[GGA-PBEsol] orthorhombic Ta2ZrAsP2 in Amm2: lowest optical phonon frequency at Γ (imaginary shown as negative) = 112.1 cm⁻¹, electron-phonon coupling constant λ = 0.494, electron mean free path λ (300 K) = 3.003 nm